hafnium oxide (HfO2) (space group Pca21), nearest-neighbor C_O–F_O pair, charge +2, spin 1/2, on the O site with 3 Hf at a mean 2.10 Å and the O site with 3 Hf at a mean 2.10 Å, about C1 symmetry, nucleus: O with 3 Hf at 2.04 to 2.12 Å, 2.71 Å from the atom with the most spin by PBEsol on HSE06 geometries (remark: the electron may be partly the host's own) → isotropic ¹⁷O HFCC -5.32 MHz, ¹⁷O dipolar hyperfine coupling T (A∥ = a_iso + 2T) -3.21 MHz, ¹⁷O C_Q 1.61 MHz, Voronoi spin population of the atom 0.024 electrons